Calculated properties

formula & symmetry & theory & result \\
\hline
orthorhombic intermetallic Ti₄Nb₃Rh & #47 & r²SCAN & ρλ along the worst axis 16.5 ×10⁻¹⁶ Ω m² \\
tetragonal intermetallic Sc₂ZrPd & #123 & r²SCAN & bulk modulus 86 GPa \\
triclinic MgFeV(P₂O₇)₂ & #1 & HSE & computed band gap E_g 2.99 eV \\
Y6IrGe2 & P-62m & r²SCAN & DOS at E_F with SOC 0.60 per eV per atom \\